Simulation summary

Task: estimate the r²SCAN result for CuAl6 (Cmcm, No. 63).
Answer: ρ 3.41 g/cc, energy above the convex hull of competing phases 104 meV per atom, E_coh per atom 3.62 eV atom⁻¹ and total density of states (TDOS) at E_F 0.38 per eV per atom

Task: estimate the r²SCAN result for BaYAuTe3 (Cmcm, No. 63).
Answer: ρ 6.89 g/cc, energy above the convex hull of competing phases -4 meV per atom and E_coh per atom 4.19 eV atom⁻¹

Q: What does r²SCAN give for ordered Rb0.25Li0.75NbO2 (P-3m1, No. 164)?
A: The ρ is 5.99 g/cc and the E_coh per atom is 5.86 eV atom⁻¹.

Q: What does r²SCAN give for BaNbS3 (P6_3/mmc, No. 194)?
A: The ρ is 4.57 g/cc, the energy above the convex hull of competing phases is 18 meV per atom, the E_coh per atom is 5.21 eV atom⁻¹ and the total density of states (TDOS) at E_F is 0.27 per eV per atom.

Task: estimate the r2SCAN+rVV10 result for Rb2PtI4 (P4/mmm, No. 123).
Answer: ρ 4.72 g/cc, energy above the convex hull of competing phases 46 meV per atom and E_coh per atom 2.97 eV atom⁻¹

Task: estimate the r²SCAN result for YZrNi2 (Pmmn, No. 59).
Answer: ρ 6.76 g/cc, energy above the convex hull of competing phases 28 meV per atom, E_coh per atom 5.17 eV atom⁻¹ and total density of states (TDOS) at E_F 0.72 per eV per atom

Q: What does r2SCAN+rVV10 give for LuBiO4 (P4/nbm, No. 125)?
A: The ρ is 9.93 g/cc, the energy above the convex hull of competing phases is -34 meV per atom and the E_coh per atom is 5.35 eV atom⁻¹.

Task: estimate the r2SCAN+rVV10 result for ordered Ga0.5Al1.5O3 (R3, No. 146).
Answer: ρ 4.69 g/cc, energy above the convex hull of competing phases 7 meV per atom and E_coh per atom 6.19 eV atom⁻¹